Computed values

rev-vdW-DF2 gives the reaction Al(N(CH3)2)(hfac)* → Al(N(CH3)2)* + hfac* on Al-terminated θ-CuAl2(001) (hfac: hexafluoroacetylacetonate) (remark: the barrier may be too low, as DFT didn't follow the whole path; the barrier may be far too high, as the path may not begin at the reactant's lowest pose) an Al-O bond length in the transition state (breaking bond) of 2.64 Å, a magnitude of the imaginary vibrational wavenumber at the saddle point, slab kept rigid of 82 cm^-1, a Q_ads^TS (Bader, net) of -2.81 e and a zero-point energy contribution to the forward activation barrier of -0.05 eV.

rev-vdW-DF2 predicts that the reaction AlH2(acac)* → AlH2* + acac* on Al/Co-terminated CoAl(110) (acac: acetylacetonate) (remark: a much lower path may exist) has an Al-O bond length in the transition state (breaking bond) of 2.01 Å, a magnitude of the imaginary vibrational wavenumber at the saddle point, slab kept rigid of 76 cm^-1, a Q_ads^TS (Bader, net) of -1.10 e and a zero-point energy contribution to the forward activation barrier of -0.09 eV.